Computed values

1. m-HfO2, V_O-V_Hf associate, charge -3, spin 1/2, on the O site with 3 Hf at a mean 2.08 Å, about C1 symmetry, nucleus: O with 4 Hf at 2.12 to 2.26 Å, 4.88 Å from the atom with the most spin: HSE a_iso(¹⁷O) -7.84 MHz, ¹⁷O anisotropic hfi parameter (A∥ − a)/2 -1.13 MHz, Voronoi spin population of the atom 0.009 electrons, local s-channel spin population (PAW-sphere projection) 0.001 electrons, net p-electron spin within the atom's projector augmented-wave sphere 0.004 electrons
2. cubic In2O3, V_In-Sn_In associate, charge -1, spin 1/2, on the In site with 6 O at a mean 2.18 Å and the In site with 6 O at a mean 2.19 Å, about C1 symmetry, nucleus: O with 4 In at 2.17 to 2.26 Å, 2.73 Å from the atom with the most spin: DD-PBE0 on HSE06 geometries (remark: this charge is never the stable one) a_iso(¹⁷O) -4.45 MHz, ¹⁷O anisotropic hfi parameter (A∥ − a)/2 -8.82 MHz, oxygen-17 quadrupole coupling constant (QCC) 1.98 MHz, Voronoi spin population of the atom 0.047 electrons